Computed values

DFT-r2SCAN predicts that GeC (#166) (+1.5% biaxial strain in the (10-10) plane) has a relative change in the (10$\bar{1}$0) interplanar spacing of -0.370 %.